Computed values

At the HSE06 on r2SCAN+rVV10 geometries level, a rutile (110) TiO2/GeO2 SL (1:1 cation layers per repeat, no external stress) (remark: not checked against measurements) shows a total energy minus that of 0.5 rutile TiO2 and 0.5 rutile GeO2 combined of 40.5 meV per formula unit.